Within PBE, GaAl<sub>3</sub>B<sub>2</sub>As<sub>6</sub> (Cm) is found to have a mean nearest-neighbour distance of As of 2.198 Å.